| Formula | Symmetry | System | Theory | Remark | Result |
|---|---|---|---|---|---|
| triclinic C1 Si7 | No. 2 | B-on-C substitution (B_C), 1 in 4 | WC | - | density of states N(E) averaged over approximately EF ± 0.4 eV 0.112 states/eV per atom |
| TiSnSe4 (titanium tin selenide) | - | sheet | DFT-PBE | - | work function 5.80 eV |
| trigonal B2 C1 Te1 | No. 156 | sheet, 1 layer | MS2 | doubtful | work function 3.11 eV |
| rhombohedral SnGe3 (tin germanide) | No. 160 | - | MACE-MPA-0 (machine-learned potential) | - | volume per atom 26.2 A^3/atom |